Computed values

An Au substitutional on Ga in wurtzite GaN (charge +1, spin 3/2, about C3v symmetry, nucleus: Ga with 4 N at 1.93 to 1.95 Å, 3.24 Å from the atom with the most spin, mean of 6 alike) was studied in HSE06 (remark: the isotropic part lacks core polarization), where its ⁶⁹Ga A-tensor eigenvalue of least magnitude equals -17.6 MHz, its ⁶⁹Ga principal hyperfine coupling constant (second largest in magnitude) equals -18.9 MHz and its largest-magnitude principal value of the ⁶⁹Ga hyperfine tensor equals -20.2 MHz.